a shorted capacitor of polar (Pca21) HfO2 (001) between O-ended IrO2(100) electrodes, 8 cation planes thick, rutile IrO2 strained to fit the film, abrupt single-domain model, polarization counted from cubic fluorite, polarized from bottom to top, with one O moved from the film's outermost layer into the electrode at the bottom interface, one per 79 Å², neutral cell by LDA on r2SCAN+rVV10 geometries (remark: the same calculation in r2SCAN+rVV10 missed its lab check; the electrode is strained by up to 5.1%; includes a slide or shear of the stack; the film became distorted at an interface) → energy to move that O into the electrode 4.65 eV
shorted FeCAP made of (001)-oriented Pca21 ZrO2 and Ir(110) electrodes, 8 cation planes thick, fcc Ir strained to fit the film, abrupt single-domain model, polarization counted from cubic fluorite, polarized from bottom to top, with one O moved from the film's outermost layer into the electrode at the top interface, one per 80 Å², neutral cell by PBEsol with a finer k-mesh on r2SCAN+rVV10 geometries (remark: the same calculation in r2SCAN+rVV10 missed its lab check; an electrode reconstructed; the defect may be spread over several sites; includes a change in the film far from the defect; includes a slide or shear of the stack) → energy to move that O into the electrode 4.52 eV
IrAl(110)/FE-HfO2(001) (Pca2_1)/IrAl(110) junction at zero bias (short circuit), 8 cation planes thick, CsCl-type IrAl strained to fit the film, abrupt single-domain model, polarization counted from cubic fluorite, polarized from bottom to top, with one O moved from the film's outermost layer into the electrode at the bottom interface, one per 79 Å², neutral cell by PBEsol on r2SCAN+rVV10 geometries (remark: the same calculation in r2SCAN+rVV10 missed its lab check) → energy to move that O into the electrode 3.25 eV
shorted metal-ferroelectric-metal structure of Pca2_1 Hf0.5Zr0.5O2(001) with V-terminated VN(111) as top and bottom electrodes, 8 cation planes thick, ordered alloy, rock-salt VN strained to fit the film, abrupt single-domain model, polarization counted from cubic fluorite, polarized from bottom to top, with one O moved from the film's outermost layer into the electrode at the bottom interface, one per 79 Å², neutral cell by r2SCAN+rVV10 (remark: this method missed its lab check; an electrode reconstructed; the defect may be spread over several sites) → energy to move that O into the electrode 0.81 eV
a shorted capacitor of polar (Pca21) Hf0.5Zr0.5O2 (001) between ZrN(001) electrodes, 8 cation planes thick, ordered alloy, rock-salt ZrN strained to fit the film, abrupt single-domain model, polarization counted from cubic fluorite, polarized from bottom to top, with one O moved from the film's outermost layer into the electrode at the top interface, one per 53 Å², neutral cell by RPBE on r2SCAN+rVV10 geometries (remark: the same calculation in r2SCAN+rVV10 missed its lab check) → energy to move that O into the electrode 3.05 eV
CoSi2(001)/Pca2_1-HfO2(001)/CoSi2(001) junction in short circuit with Co termination of both electrodes, 8 cation planes thick, fluorite-type CoSi2 strained to fit the film, abrupt single-domain model, polarization counted from cubic fluorite, polarized from bottom to top, with one O moved from the film's outermost layer into the electrode at the bottom interface, one per 52 Å², neutral cell by PBEsol with a finer k-mesh on r2SCAN+rVV10 geometries (remark: the same calculation in r2SCAN+rVV10 missed its lab check; the electrode is strained by up to 5.6%) → energy to move that O into the electrode 2.69 eV
a shorted capacitor of polar (Pca21) ZrO2 (001) between CoAl(110) electrodes, 8 cation planes thick, CsCl-type CoAl strained to fit the film, abrupt single-domain model, polarization counted from cubic fluorite, polarized from bottom to top, with one O moved from the film's outermost layer into the electrode at the bottom interface, one per 80 Å², neutral cell by r2SCAN+rVV10 (remark: this method missed its lab check; the electrode is strained by up to 6.5%; an energy is sensitive to spin) → energy to move that O into the electrode 3.32 eV
NiSi2(110)/FE-HfO2(001) (Pca2_1)/NiSi2(110) junction at zero bias (short circuit), 8 cation planes thick, fluorite-type NiSi2 strained to fit the film, abrupt single-domain model, polarization counted from cubic fluorite, polarized from bottom to top, with one O moved from the film's outermost layer into the electrode at the top interface, one per 79 Å², neutral cell by r2SCAN+rVV10 (remark: this method missed its lab check; includes a change in the film far from the defect) → energy to move that O into the electrode 3.33 eV